DFT results

DFT (PBEsol) predicts that Cs3Br2Cl (P-3m1) has a shear modulus (Hill average) of 9.50 GPa, a Young's modulus (Hill average) of 23.94 GPa, a highest zone-centre vibration of the computed cell of 91.90 cm⁻¹, an energy of mixing from CsCl and CsBr in the Pm-3m structure of 5.867 meV/atom, a Poisson's ratio (Hill average) of 0.260 and a longitudinal speed of sound in a polycrystal of 2.562 km/s.
DFT (PBEsol) gives TaTi3C4 (Pm-3m) a volume of 10.2 Å³ per atom.